When LiAgCrO4 in I-4 (+3.6% uniaxial strain along [001]) is calculated with SG4, the energy at which optical absorption first reaches 10 per micrometre is 1.902 eV, the R(589 nm) is 30.73 %, the refractive index n (λ = 589 nm) is 3.143, the imaginary refractive index (589 nm) is 0.992, the refractive index n (λ = 193 nm) is 1.753 and the imaginary refractive index (193 nm) is 0.957.
We ran HLE16 on Li9NSe3 in Pm-3m, #221 (on the lattice of Li9NS3) and found that its energy at which optical absorption first reaches 10 per micrometre is 4.925 eV, its R(589 nm) is 12.90 %, its refractive index n (λ = 589 nm) is 2.121, its imaginary refractive index (589 nm) is 0.000, its refractive index n (λ = 193 nm) is 2.877 and its imaginary refractive index (193 nm) is 1.734.
When Pd2Si2TiZr in R3m, #160 (+2.4% biaxial strain in the (11-20) plane, other dimensions held) is calculated with PBEsol, the energy at which optical absorption first reaches 10 per micrometre is 1.433 eV, the R(589 nm) is 59.61 %, the refractive index n (λ = 589 nm) is 4.843, the imaginary refractive index (589 nm) is 3.717, the refractive index n (λ = 193 nm) is 1.155 and the imaginary refractive index (193 nm) is 2.437.
We ran r2SCAN on Be4MgTe5 in I-4m2, #119 and found that its energy at which optical absorption first reaches 10 per micrometre is 3.903 eV, its R(589 nm) is 21.89 %, its refractive index n (λ = 589 nm) is 2.758, its imaginary refractive index (589 nm) is 0.000, its refractive index n (λ = 193 nm) is 1.726 and its imaginary refractive index (193 nm) is 2.998.
We ran evGW0@r2SCAN on B4BiAsSb2 in Amm2 (-0.8% biaxial strain in the (001) plane) and found that its energy at which optical absorption first reaches 10 per micrometre is 3.148 eV, its R(589 nm) is 31.23 %, its refractive index n (λ = 589 nm) is 3.533, its imaginary refractive index (589 nm) is 0.047, its refractive index n (λ = 193 nm) is 2.223 and its imaginary refractive index (193 nm) is 3.244.
We ran PBEsol on chalcopyrite-type CuN2P (+2.4% biaxial strain in the (001) plane) and found that its energy at which optical absorption first reaches 10 per micrometre is 2.987 eV, its R(589 nm) is 23.16 %, its refractive index n (λ = 589 nm) is 2.855, its imaginary refractive index (589 nm) is 0.029, its refractive index n (λ = 193 nm) is 2.461 and its imaginary refractive index (193 nm) is 0.810.
When GeHfO3 in P4mm, #99 is calculated with HLE17, the energy at which optical absorption first reaches 10 per micrometre is 4.128 eV, the R(589 nm) is 15.96 %, the refractive index n (λ = 589 nm) is 2.330, the imaginary refractive index (589 nm) is 0.000, the refractive index n (λ = 193 nm) is 2.795 and the imaginary refractive index (193 nm) is 2.046.
When As2Ba3S8 in P-3m1, #164 (+1.5% biaxial strain in the (0001) plane, other dimensions held) is calculated with DD-r2SCANH, the energy at which optical absorption first reaches 10 per micrometre is 4.362 eV, the R(589 nm) is 14.68 %, the refractive index n (λ = 589 nm) is 2.242, the imaginary refractive index (589 nm) is 0.000, the refractive index n (λ = 193 nm) is 2.908 and the imaginary refractive index (193 nm) is 1.025.
We ran PBEsol on La2MoO6 in I-42m, #121 (at 3 GPa) and found that its energy at which optical absorption first reaches 10 per micrometre is 4.085 eV, its R(589 nm) is 15.59 %, its refractive index n (λ = 589 nm) is 2.305, its imaginary refractive index (589 nm) is 0.000, its refractive index n (λ = 193 nm) is 2.131 and its imaginary refractive index (193 nm) is 1.398.
We ran HSE06 on Li2LuS4Y in I-4m2, #119 and found that its energy at which optical absorption first reaches 10 per micrometre is 3.962 eV, its R(589 nm) is 17.70 %, its refractive index n (λ = 589 nm) is 2.452, its imaginary refractive index (589 nm) is 0.000, its refractive index n (λ = 193 nm) is 2.536 and its imaginary refractive index (193 nm) is 1.631.
When TlPS3 in Immm is calculated with rSCAN, the energy at which optical absorption first reaches 10 per micrometre is 3.423 eV, the R(589 nm) is 21.63 %, the refractive index n (λ = 589 nm) is 2.739, the imaginary refractive index (589 nm) is 0.020, the refractive index n (λ = 193 nm) is 1.921 and the imaginary refractive index (193 nm) is 1.523.
We ran r2SCAN on Y2InGa2N5 in I4mm and found that its energy at which optical absorption first reaches 10 per micrometre is 2.840 eV, its R(589 nm) is 26.20 %, its refractive index n (λ = 589 nm) is 3.055, its imaginary refractive index (589 nm) is 0.339, its refractive index n (λ = 193 nm) is 2.241 and its imaginary refractive index (193 nm) is 1.615.